compound; symmetry; functional; remark; formation energy per atom [eV/atom]
HgZnS2; Cm; BEEF-vdW; -; -0.45
CdZrO3 (cadmium zirconate); Pnma; SevenNet-0 (machine-learned potential); -; -2.41
HfIn5; Cmmm; DFT-PBEsol; -; -0.01
Al4Au4V3Nb; C2/m; DFT-PBEsol; not the ground state; -0.25
AlInAu2Pt2Ti2; P-4m2; DFT-PBEsol; -; -0.62
Si5C2Ge3; Cm; optB86b-vdW; doubtful: it includes the strain energy of another functional's geometry; 0.17
ScIrSi3; I4mm; OFR2; -; -0.61
MgTaRuIr; F-43m; PET-OMAD-S (machine-learned potential); -; -0.50
K2SnZn2Te4; C2/m; hybrid DFT (HSE06); -; -0.73
CuAg2Co; P4/mmm; DFT (r2SCAN); -; 0.29
ZnLiKS2; I-4m2; SOGGA; -; -1.10
Ti2V2C3; I4/mmm; vdW-DF-cx; -; -0.67
Nb2TiYGe2; P4mm; optB86b-vdW; -; -0.56
monoclinic lanthanum orthoniobate; -; DFT (r2SCAN); doubtful: it includes the strain energy of another functional's geometry; -3.49
In5AgLa; P4/mmm; r²SCAN+SOC; -; -0.36
Ga5P4As; I-4m2; DFT (r2SCAN); -; -0.51
Nb2PdS6; C2/m; r²SCAN+rVV10; -; -1.05
AuCaBaSb; F-43m; DFT (r2SCAN); -; -1.02
V8TeSe3; I4mm; HSE06+D3(BJ); -; -0.46
CO2 (carbon dioxide); C2; hybrid DFT (HSE06); doubtful: it includes the strain energy of another functional's geometry; -0.90
CGeSi6; Amm2; MS2; doubtful: it includes the strain energy of another functional's geometry; 0.26
MoW2TaSi8; Cmmm; optB86b-vdW; -; -0.37
ZnNi2Nb; P4/mmm; hybrid DFT (HSE06); doubtful: it includes the strain energy of another functional's geometry; -0.19
Cu2Ga4As2SeS3; C2; r²SCAN+D3(BJ); -; -0.59